DFT results

Compound & Symmetry & Theory & ΔH_mix relative to MgHf2O5 (Cmcm) and ZnHf2O5 (Cmcm) [meV atom⁻¹] \\
\hline
MgZnHf4O10 & Amm2 & r2SCAN & 0.223 \\